DFT results

Pca2₁ HfO$_{2}$ with Mg on 3.12% and Ta on 6.25% of the cation sites, stress-free, one quasi-random Hf29Ta2MgO64 cell, single domain, axis 1 the long one and 3 along the polarization as counted from fluorite by r2SCAN+rVV10 (remark: not checked against measurements) -> elastic modulus C44 96 GPa, elastic modulus C55 96 GPa, elastic modulus C66 137 GPa
single F-for-O substitution in an amorphous oxide with cation composition In:Ga:Zn = 2:1:3, at an O site originally bonded to Zn at 1.88 Å, Zn at 1.92 Å, In at 2.04 Å, Fermi level at the conduction band minimum, against ½F2 and ½O2 by HISS (remark: a learned potential made the glass; not checked against measurements; one site in one model; includes a lasting rearrangement of the glass) -> charged-state formation energy (q = +1) -0.92 eV
adsorbed CF$_{2}$C(OH)CHC(CF$_{3}$)OH → adsorbed CF$_{3}$C(O)CHC(CF$_{2}$)OH + adsorbed H on η2-CuAl(001) with Al/Cu termination, lattice axes labelled so that b < c < a by harmonic transition-state theory on rev-vdW-DF2 (remark: this method missed its lab check on barriers) -> log10 of the forward rate constant in s⁻¹ at 200 °C 7.5, log10 of the forward rate constant in s⁻¹ at 300 °C 8.5, log10 of the forward rate constant in s⁻¹ at 400 °C 9.3, log10 of the reverse reaction rate per site in s⁻¹ at unit coverages and 300 °C 1.7, log₁₀ of the surface reaction probability per collision from the gas phase at 300 °C 0.0
VSi2 (space group P6222), free-standing 1.48 nm thick (0001) film, 7 atomic layers by RPBE on rescaled r2SCAN geometries -> maximum magnetic moment per atomic site 1.17 μB, minimum local magnetic moment (negative if antiparallel to the largest) -0.01 μB, summed site magnetic moments Σm_i per 21-atom cell 2.78 μB
decomposition of adsorbed MoOCl$_{4}$ to adsorbed MoOCl$_{3}$ and adsorbed Cl on silicon-terminated tetragonal MoSi$_{2}$(112) with 6.5 preadsorbed chlorine atoms per square nanometer, 1.24 nm² cell by optB88-vdW//rev-vdW-DF2 (remark: the same calculation in rev-vdW-DF2 missed its lab check on clean surfaces' barriers; the saddle has no imaginary mode on a rigid slab; the surface itself rearranges; the layer rearranges into a higher form than its reference, and a lower one may exist; may include a further rebuilding of the surface; any barrier to entering the layer is left out) -> TS energy vs. gas-phase reactant -0.48 eV
otherwise clean Si0.5Ge0.5(001)-2×1, strained to the lattice of Si (−2.0%), reaction SnH3* → SnH2* + H* (decomposition of an adsorbed fragment; the group's H moves to a surface Si atom that is three or more bonds from its site, and its Sn atom bonds to a surface Si atom that is two bonds from its site) at the two atoms of one dimer (Si-SnH3 and Si-H), 2.36 nm² cell by HSE06-D3(BJ)//r2SCAN+rVV10 (remark: not checked against measurements; a state with two lone dangling bonds may have a lower, spin-polarized form; one random arrangement of the alloy) -> reaction energy (negative = exothermic) -0.99 eV
elementary step CF$_{4}$* + * → CF$_{3}$* + F* on Co(0001) by rev-vdW-DF2 -> r(C···F) of the scissile bond in the transition structure 2.03 Å, imaginary frequency of the transition state (magnitude, rigid slab) 255 cm^-1, net QTAIM charge on the adsorbate in the transition state -0.47 e, zero-point vibrational energy correction to the forward reaction barrier -0.09 eV
As on Al's site near the interface of Al2O3 on cation-terminated In0.5Ga0.5As(001), 5.8 Å into the amorphous Al2O3 from interface 1, the upper cation-terminated (001) face of In0.5Ga0.5As against Al2O3, at a site bonded to 5 O by DFT (r2SCAN) (remark: one site in one model; includes a wider rearrangement of the stack; not converged with the cell's size; the same calculation in HSE06 missed its lab check) -> effective correlation energy U_eff at charge state +1 -1.83 eV
FeAl (space group Pm-3m), (111) surface, 16.4 Å slab, with a stepped cut in a cell of 4.02 × 6.96 Å, for the Al atom 0.01 Å below the outermost atom by DFT (r2SCAN) (remark: a lower, probably false magnetic state was set aside) -> Bader charge 1.49 e, shortest Al-Fe interatomic distance 2.344 Å
gas-phase dissociative ionization e⁻ + Co(NMe2) → Co + NMe2⁺ (rearranged) + 2 e⁻ by PBE0-D3(BJ)//ωB97X-D3(BJ) (remark: not checked against measurements; a ground state's spin is unsure; an electronic state is unsure) -> thermodynamic threshold energy at 0 K 8.07 eV
amorphous In-Ga oxide (In:Ga = 1:5), O atom (bonded to 3 Ga; 1.46 Å from the defect) at an O vacancy (charge +2; the missing O was bonded to 3 Ga; nearest metals Ga at 1.7 Å, Ga at 2.1 Å, Ga at 2.2 Å, Ga at 2.5 Å and Ga at 3.3 Å) by DFT (r2SCAN) (remark: such values missed their lab check; a learned potential made the glass) -> ¹⁷O C_Q 5.72 MHz, quadrupolar asymmetry parameter η$_{Q}$ 0.57
cubic magnesium monoxide (space group Fm-3m, #225), Re-on-Mg substitution, charge +3, spin 1, about D4h symmetry, nucleus: O with 1 Re at 1.95 Å and 5 Mg at 2.18 to 2.34 Å, 1.95 Å from the atom with the most spin, mean of 4 alike by r2SCAN on HSE06 geometries -> quadrupolar coupling constant χ of oxygen-17 2.55 MHz, ∫(ρ↑ − ρ↓) dV over the atom's Voronoi cell 0.070 electrons
interfacial N dangling bond backed by three Ga, with F added, in SiO$_{2}$ on the polar faces of GaN, 1.1 Å into the GaN from interface 2, the N face, (000-1), of GaN against SiO2 by DFT (r2SCAN) (remark: one site in one model; the site was built around H, so may be tight; a lower structure may be missing; not checked against measurements) -> fluorine binding energy (positive when bound, relative to the free atom) for a charge-conserving reaction at q = 0 2.32 eV, energy gain upon attaching an isolated fluorine atom with the electron chemical potential at the VBM of GaN 2.32 eV, binding energy relative to an isolated F atom with the Fermi level at midgap of GaN (positive = bound) 2.23 eV
β-Ga$_{2}$O$_{3}$ (010) surface without adsorbates, N atom (bonded to 2 C and Si, and to Ga of the surface; one of 2 alike) of intact adsorbed SiMe2(NMe2)2, coverage 0.73 per nm² by r2SCAN ΔSCF on r2SCAN+rVV10 geometries (remark: not checked against measurements; the surface is metastable, as it has a lower form; at best metastable, as a reacted form is lower) -> N 1s XPS chemical shift vs. N bonded to 2 C and one Si in gas-phase BDMADMS 2.38 eV, N 1s core-level shift in the initial-state approximation, referenced to N bonded to 2 C and Si in gaseous Me2Si(NMe2)2 3.79 eV, final-state term of the N 1s CLS vs N bonded to 2 C and Si in SiMe2(NMe2)2(g) -1.41 eV
m-zirconium(IV) oxide, Ga-on-Zr substitution paired with a N-on-O substitution, in its lowest form at each charge by hybrid DFT (HSE06) (remark: not checked against measurements) -> charge-state transition level (3+/2+) referenced to the VBM 1.50 eV, ∂(ε(+3/+2) − E$_{VBM}$)/∂P -23 meV/GPa, pressure coefficient of the energy separation from the (+3/+2) level up to the CBM 19 meV/GPa
freestanding (111)-oriented ZrO$_{2}$ thin film 6 cation layers thick, cut from the ferroelectric orthorhombic Pca2_1 phase, polar axis c, with 1 × (OH⁻ added on the positive face and H⁺ added on the negative face), doped with 2 Gd for Zr and 1 O vacancy per 46 Å² cell, dopants in the outermost cation layer at the polarization's negative face by LDA on r2SCAN+rVV10 geometries (remark: not checked against measurements; includes a lasting rearrangement of the host) -> doping reaction energy (reactant: bixbyite Gd$_{2}$O$_{3}$, by-product: monoclinic ZrO$_{2}$) -0.570 eV per Gd
adsorbate-free (111) surface of CoSi$_{2}$ with Si/Co/Si as its top three atomic layers, surface Co atom (bonded to 7 Si, and to Mo of the adsorbate; 0.8 Å below the adsorbate-free surface's top heavy atom) beside intact adsorbed MoOCl4, coverage 0.91 per nm² by PBEsol ΔSCF on r2SCAN+rVV10 geometries (remark: its lab check passed, but had no case like this; partly dissociated, with a bond stretched by over 18%; at best metastable, as a reacted form is lower) -> ΔBE(Co 2p3/2) vs. the substrate peak -0.10 eV
hexagonal Al$_{3}$Ir (space group P6$_{3}$/mmc, #194), free-standing (0001) nanofilm (thickness 3.1 nm), 24 atomic layers, both faces Al-terminated and cut 1.32 Å above the next Al/Ir layer by RPBE on rescaled r2SCAN geometries (remark: this method missed its lab check on elements' work functions) -> work function Φ 3.74 eV
antipolar Pbca-Hf$_{0.5}$Zr$_{0.5}$O$_{2}$ with 3.12% of the host cations replaced by barium and 1.56% of the oxygen sites left vacant to compensate, clamped to the polar phase's (001) plane at -3% biaxial strain, in its own lowest orientation, one quasi-random Zr16Hf15BaO63 cell by HSE06 on r2SCAN+rVV10 geometries (remark: not checked against measurements) -> calculated E$_{g}$ (counting any defect levels) 5.5 eV
zinc-blende gallium monoarsenide, Si-on-As substitution paired with a Si-on-As substitution, in its lowest form at each charge by hybrid DFT (HSE06) -> charge-state transition level (0/-) referenced to the VBM 0.09 eV, ∂(ε(0/-1) − E$_{VBM}$)/∂P 1 meV/GPa, pressure coefficient of the energy separation from the (0/-1) level up to the CBM 116 meV/GPa
the aqueous cleavage of the In-N bond of In(NH2)2(NH3)-NHIn(NH2)2(NH3) (a cluster model of InN) by HF with H3O⁺, 3 further explicit waters, etchant at 1 mol/L, its parts already together, a path on which the metal first binds the new group by r2SCAN-D4/SMD//B3LYP-D4 (remark: this method missed its lab check; the metal has fewer neighbors than in many solids, so may react far more easily than its film; the metal may hold too few waters; ωB97M-V's barriers on metals are below measured ones; forms with a further bridge, which can be much lower, were left out) -> Gibbs free energy of activation ΔG‡ at 25 °C for the greatest climb from the reactants or any previously reached minimum 83.5 kJ mol⁻¹, decadic logarithm of the Eyring–Polanyi rate per bond in s⁻¹ at 25 °C with the pre-formed etchant complex at 1 mol dm⁻³ -1.8
splitting of SiF$_{3}$-OSi(OH)$_{3}$ (SiO$_{2}$ model cluster) at the Si–O bond by H$_{2}$O$_{2}$ (its O–O bond remaining unbroken) under aqueous conditions, 3 further explicit waters, etchant at 1 mol/L, associative path by r2SCAN-D4/SMD//B3LYP-D4 (remark: this method missed its lab check) -> Gibbs free energy of activation ΔG‡ at 25 °C for the greatest climb from the reactants or any previously reached minimum 44.9 kJ mol⁻¹, log10 of the pseudo-first-order Eyring rate constant per bond in s⁻¹ at 25 °C and 1 mol/L etchant 4.9
α-aluminum(III) oxide, Ge-on-Al substitution paired with a missing O atom, net spin 1 μB at charge 0 and 0 μB at charge -1 by HISS -> mass-weighted displacement ΔQ between charge states 0 and -1 1.82 amu^½ Å, max. atomic displacement, 0/-1 0.21 Å
first saddle point along the reaction coordinate for In–As cleavage by OH⁻ in water (InAs modeled as an In(OH)$_{2}$(H$_{2}$O)-AsH$_{2}$ cluster), 3 further explicit waters, etchant at 1 mol/L, hydrolysis; at this point: In-As breaks by ωB97M-V/SMD//B3LYP-D4 -> Wiberg bond index of the In–As bond to the leaving group 0.16, IAO partial charge of the central In 1.51 e, IAO atomic charge on the departing As atom -0.62 e